Lu4PtCd (space group F-43m), neutral Pt vacancy, 24-atom cell, from the pure elements by SOGGA (remark: doubtful: it includes the strain energy of another functional's geometry) → formation enthalpy 3.24 eV
MnNiCu2 (space group I4/mmm), (100) surface, 7.0 Å film by MACE-MPA-0 (machine-learned potential) → surface energy σ 1.70 J m⁻²
Cs2AuCdO (space group P-1), neutral Au-on-Cd antisite, 30-atom cell by HSEsol → D(E) averaged from about 0.4 eV below to about 0.4 eV above EF 0.115 states/eV per atom
tetragonal V2Fe3Al (space group No. 123) by PET-OMat-S (machine-learned potential) → lowest Γ-point phonon frequency excluding acoustic modes (imaginary reported as negative) 136.5 1/cm
ZnTe (space group F-43m) by PBEsol (remark: doubtful) → ε∞ (isotropic average) 9.081, direction-averaged n(0) 3.014; vs expt.: electronic permittivity = 7.3 (cubic, 300 K), refractive index = 2.72 (zincblende, at 2870 nm)
monoclinic HfVSi2O7 (space group No. 5) by HSE06 → theoretical largest Eg near the Fermi energy 3.395 eV, theoretical ε(lowest unoccupied) − ε(highest occupied) 3.395 eV, maximum site-projected spin moment 2.437 μ_B
cubic RhNiCuZn (space group No. 216) by PBEsol+SOC → D(E) averaged from about 0.2 eV below to about 0.2 eV above EF 1.359 states/eV per atom
orthorhombic InCrO3 (space group No. 62), (001) facet, 7.7 Å film by LDA+U (remark: not the ground state) → EA 4.80 eV